compound, symmetry, functional, result
barium rhodium niobium oxide Ba2RhNbO6, "Fm-3m, #225", PBEsol, Poisson's ratio (Hill average) 0.274; longitudinal speed of sound in a polycrystal 6.536 km/s; transverse speed of sound in a polycrystal 3.645 km/s; elastic Debye temperature 514.5 K
layered perovskite Rb2MgF4, -, r²SCAN+D3(BJ), computed smallest direct gap 7.482 eV